Simulation summary

At the PBEsol level, Cd7HgSe8 in P3m1 shows a bulk modulus of 52 GPa.

At the PBEsol level, ZrCuGe in P4/nmm shows a bulk modulus of 149 GPa.

At the HSE06 level, MnNi2Al3 in P4/mmm (remark: doubtful) shows a bulk modulus of 124 GPa.

According to PBEsol, Bi2AsN in P4/mmm has a bulk modulus of 88 GPa.